Simulation summary

## trigonal Ac1 Cu1 O6 Te1 in P312, applied [11-20]–[0001] shear of +2.4%
PBEsol results
calculated energy band gap: 0.37 eV

## trigonal S2 Se4 Zr3 in P-3m1, (0001)-plane biaxial strain: +2%, cell clamped out of plane
HSE06+D3(BJ) results
calculated energy band gap: 0.94 eV

## tetragonal Bi1 Ca4 I1 Te2 in I4/mmm
LDA results
calculated energy band gap: 0.79 eV

## Cu2CdSnSSe3 in Cm, +1% uniaxial strain along [010]
r2SCAN results
remark: doubtful: the gap is so narrow that the bands may be crossed or inverted
calculated energy band gap: 0.05 eV

## Na2La4Ta2S11O in P1
PBEsol results
calculated energy band gap: 1.30 eV

## rhombohedral Ca3 O9 Sc4 in R3
HSE06 results
calculated energy band gap: 5.77 eV

## monoclinic Al1 Ga3 La4 in Cm, (001)-plane biaxial strain: +2%, cell clamped out of plane
vdW-DF3-opt1 results
calculated energy band gap: 0.00 eV

## In3BP4 in P-4m2
vdW-DF results
calculated energy band gap: 0.41 eV

## orthorhombic Al4 As1 P3 in Amm2, biaxially strained by -1.5% in the (010) plane
WC results
calculated energy band gap: 1.10 eV

## hexagonal O1 Sr1 Te1 Zn1 in P63mc
r2SCAN results
calculated energy band gap: 2.48 eV

## hexagonal Au2 Sb1 in P63/mmc
HSE12s results
calculated energy band gap: 0.00 eV

## orthorhombic B4 Hf1 Zr1 in Pmmm
WC results
calculated energy band gap: 0.00 eV

## rhombohedral As2 S6 Ti1 in R3, (0001)-plane biaxial strain: +1.5%, cell clamped out of plane
HSE06+D3 results
calculated energy band gap: 2.28 eV

## tetragonal Al5 As1 P4 in I-4m2
HSE06 results
calculated energy band gap: 2.20 eV

## tetragonal Ga4 N1 P2 Sb1 in P-4m2
TPSS results
calculated energy band gap: 0.00 eV

## trigonal K1 Na1 S2 Zn1 in P3m1
TPSS results
calculated energy band gap: 0.56 eV

## Sn3As4 in I-43d
LDA results
calculated energy band gap: 0.00 eV

## W5GeSi4 in P4/mmm
HSE06 results
calculated energy band gap: 0.00 eV

## tetragonal Cu1 La1 Te1 in P4/nmm
HISS results
calculated energy band gap: 0.00 eV

## Ba3La4O9 in R32
MN12-L results
calculated energy band gap: 2.42 eV

## GaAl3PAs3 in Cm
r2SCAN results
calculated energy band gap: 1.77 eV

## tetragonal Ag2 Al2 La1 in I4/mmm, ε = +3% along [110], all other strain components zero
r2SCAN results
calculated energy band gap: 0.00 eV

## tetragonal Al1 B1 N2 in P-4m2, at p = 5 GPa
LDA results
calculated energy band gap: 2.43 eV

## orthorhombic K2 Pt1 Se2 in Cmc21, in the K2PtS2 lattice
HSE06 results
calculated energy band gap: 2.25 eV